Computed values

ωB97M-V/SMD//B3LYP-D4 with no outer waters predicts that [Co(C5H7O2)(OH)(H2O)3]⁺ in aqueous solution (octahedral, singlet, ligand bound by 2 carbonyl O; ligand, in any protonation state: acetylacetonate) has a Wiberg index for Co bonding to the carbonyl O of the ligand of 0.44, a WBI(Co–OH) of 0.59, a lowest Co–O(H2O) WBI of 0.23 and a largest Co–water Wiberg bond order of 0.27.